DFT results

SCAN+rVV10 predicts that In on the Bi site in BiPb<sub>3</sub>Pt [P4<sub>2</sub>/mnm, tetragonal] (substituted fraction x = 1/8) has a density of states within about 0.4 eV of the Fermi level of 0.407 states/eV per atom.
HISS gives Mo<sub>6</sub>Ta<sub>5</sub>W [Immm, orthorhombic] a density of states within about 0.4 eV of the Fermi level of 0.541 states/eV per atom.
HSE06 gives HfIn<sub>2</sub>Pt<sub>4</sub>Sc [P-6m2, hexagonal] a density of states within about 0.4 eV of the Fermi level of 0.435 states/eV per atom.
LDA gives TaMoSe4 [C2/m] a density of states within about 0.4 eV of the Fermi level of 0.558 states/eV per atom.